Calculated properties

Q: What does HSE06-D3(BJ)//r²SCAN+rVV10 give for the etch step (*O)SiF3 + HF(g) + NH3(g) → *OH + NH3(g) + SiF4(g) (HF breaking the last Si-O back bond, with NH3 as the proton's relay; once the site has reacted with 1 HF) on amorphous SiO2 with 4.1 OH per nm² (at a site where one Si atom starts bonded to F at 1.56, F at 1.57, F at 1.57, O at 1.59 Å, 1.45 nm² cell) (remark: not checked against measurements; one patch of a glass that a learned potential made; one site of one small amorphous model; the product is barely a minimum; the surface is metastable, as it has a lower form)?
A: The reaction energy with products still adsorbed, relative to the separated reactants is -1.01 eV.

Q: What does rev-vdW-DF2 give for the reaction C2H5* → CH3* + CH2* on Rh(100) (remark: not checked against measurements)?
A: The energy change of the surface reaction, each species adsorbed on its own is -0.03 eV.

Q: What does optB88-vdW//rev-vdW-DF2 give for the reaction CH3CH2I* → C2H5* + I* on Mo(110) precovered with 3.6 PF3 per nm² (1.12 nm² cell) (remark: not checked against measurements)?
A: The energy change of the surface reaction, each species adsorbed on its own is -1.90 eV.

Q: What does optB88-vdW//rev-vdW-DF2 give for the reaction Hf(MeCp)* → Hf(cyclo[C(CH2)CHCHCHCH])* + H* on Hf/N-terminated HfN(100) (remark: this method puts whole depositions too far uphill)?
A: The energy change of the surface reaction, each species adsorbed on its own is -0.42 eV.

Task: estimate the r²SCAN+rVV10//rev-vdW-DF2 result for the reaction CH3CH2OH* → CH3CH2O* + H* on Ru(0001) precovered with 1.3 COD per nm² (1.59 nm² cell, cod: 1,5-cyclooctadiene) (remark: not checked against measurements).
Answer: energy change of the surface reaction, each species adsorbed on its own -0.83 eV

Task: estimate the rev-vdW-DF2 result for transfer of the cyclo-C(CH2)CHCHCHCH ligand from the Ir adatom of Ir(cyclo-C(CH2)CHCHCHCH)* to the Ir(100) surface (remark: this method puts whole depositions too far uphill; an adsorbate's ring lies on the surface, and has nearly left its metal).
Answer: energy change of the surface reaction, each species adsorbed on its own 0.02 eV

Q: What does PBE0-D3(BJ) on r²SCAN+rVV10 geometries give for the reaction In-O + H2S → In-SH + H-O of one molecule with one In-O bond in a-In2O3 (lowest identified by screening such bonds) (remark: the same calculation in r2SCAN+rVV10 missed its lab check on reaction energies; a learned potential made the glass; the search is unsure in glasses with a metal; includes a lasting rearrangement of the glass)?
A: The reaction energy relative to the gas-phase molecule and the pristine glass (negative = exothermic) is 0.58 eV.

Task: estimate the RPBE//rev-vdW-DF2 result for H transfer to the surface (SiH4* → SiH3* + H*) on the Si-terminated NbSi2(10-12) slab with a preadsorbed I layer of 5.2 atoms nm⁻² (1.53 nm² surface supercell) (remark: not checked against measurements; the layer rearranges into a higher form than its reference, and a lower one may exist; an adsorbed state may be short-lived).
Answer: energy change of the surface reaction, each species adsorbed on its own -0.60 eV

Task: estimate the r²SCAN+rVV10//rev-vdW-DF2 result for the reaction SiH4* → SiH3* + H* on Si-terminated tetragonal MoSi2(112) precovered with 4.8 Cl per nm² (1.24 nm² cell) (remark: not checked against measurements; the surface itself rearranges; the layer rearranges into a higher form than its reference, and a lower one may exist).
Answer: energy change of the surface reaction, each species adsorbed on its own -0.45 eV

Q: What does r²SCAN+rVV10 give for the etch step (*Ge)2GeBr2 + Br(g) → (*Ge)GeBr3 + *Ge• (Br• breaking the Ge-Ge back bond; once the site has reacted with 1 HBr) on mono-H-terminated Ge(100)-(2×1) (one H bonded to each dimer atom) (surface unit cell of 1.28 nm²) (remark: not checked against measurements; the path was followed in a higher electronic state; without the halogen atom's spin-orbit coupling)?
A: The ΔE_rxn (separated reactants → product) is -1.34 eV.

Q: What does rev-vdW-DF2 on r²SCAN+rVV10 geometries give for the reaction Si-Si + H2S → Si-SH + H-Si of one molecule with one Si-Si bond in amorphous H12Si108 (a-Si:H, 10 at.% H) (one 2.35 Å Si–Si′ bond selected for low TS energy, attacked Si with 4 Si nearest neighbors, leaving Si′ with 4, ∠Si–Si′–Si = 99°, 104°, 119° from this bond) (remark: the same calculation in r2SCAN+rVV10 missed its lab check on reaction energies; a learned potential made the glass; other bonds change too; some cells of the glass have a lower form)?
A: The reaction energy relative to the gas-phase molecule and the pristine glass (negative = exothermic) is -0.35 eV.

Task: estimate the r²SCAN+rVV10//rev-vdW-DF2 result for the carbon-depositing step CNH* → NH* + C* on mixed aluminum/ruthenium-terminated RuAl(110) (remark: not checked against measurements; the slab's lower magnetic state isn't used).
Answer: energy change of the surface reaction, each species adsorbed on its own -0.76 eV